DFT results

Q: What does rev-vdW-DF2//r²SCAN+rVV10 give for the reaction Si-H* + SiMe3(NMe2) → Si-SiMe3* + HNMe2 (SiMe3(NMe2) = (dimethylamino)trimethylsilane) on Si(100)-(2×1), with one OH and one H on each dimer, and every OH on the same side of the row (1.18 nm² cell) (remark: r2SCAN+rVV10 missed its lab check on barriers)?
A: The ETS − EIS, with the adsorbed state as initial state (IS) is 1.48 eV and the apparent activation energy relative to the separated reactants is 0.66 eV.